Computed values

BiTeF in P3m1 | r²SCAN+rVV10 | volume per atom: 25 A^3/atom
LaZrO2 in P3 | DFT (r2SCAN) | volume per atom: 17 A^3/atom
CoFe2GeTe2 in R3m | DFT (r2SCAN) | volume per atom: 20 A^3/atom
ZrSi2S6 in P21/c | r²SCAN+rVV10 | volume per atom: 23 A^3/atom
Ni3Pd5Te in C2/m | DFT (r2SCAN) | volume per atom: 15 A^3/atom
NiMn2O6 in P-31m | r²SCAN+U+rVV10 | volume per atom: 10 A^3/atom
In3N in P3m1 | DFT (r2SCAN) | volume per atom: 21 A^3/atom
AcMnN2 in C2 | DFT (r2SCAN) | volume per atom: 16 A^3/atom
Ir9Te2 in P-31m, spin polarization neglected | DFT (r2SCAN) | volume per atom: 22 A^3/atom
Sr3SnOS4 in Cmc21 | DFT (r2SCAN) | volume per atom: 25 A^3/atom
AgAu(OH)2 in C2 | r²SCAN+rVV10 | volume per atom: 12 A^3/atom
AgGeSiTe4 in P1 | r²SCAN+rVV10 | volume per atom: 30 A^3/atom
MgAl2SiO6 in R-3 | DFT (r2SCAN) | volume per atom: 9 A^3/atom
TaMoCrC in P4/nmm | DFT (r2SCAN) | volume per atom: 13 A^3/atom
BaCu3NbO5 in P-1 | DFT (r2SCAN) | volume per atom: 16 A^3/atom
HoGaBr6 in P-1, spin polarization neglected | r²SCAN+rVV10 | volume per atom: 33 A^3/atom
TaMo2C2 in P63cm | DFT (r2SCAN) | volume per atom: 12 A^3/atom
SrSn2Se5 in C2/m | DFT (r2SCAN) | volume per atom: 29 A^3/atom
ordered BeSnAs1.5P0.5 in C2 | r²SCAN+rVV10 | volume per atom: 21 A^3/atom
La3NbS5 in P63/mcm | r²SCAN+rVV10 | volume per atom: 22 A^3/atom
CuAu5Se3 in P4/nmm | r²SCAN+rVV10 | volume per atom: 18 A^3/atom
BiPtRhIrO6 in P2/m | DFT (r2SCAN) | volume per atom: 12 A^3/atom
Cu2HgSn2O4 in C2/m | r²SCAN+rVV10 | volume per atom: 13 A^3/atom
Ca2Bi2(PO4)3Cl in P1 | r²SCAN+rVV10 | volume per atom: 14 A^3/atom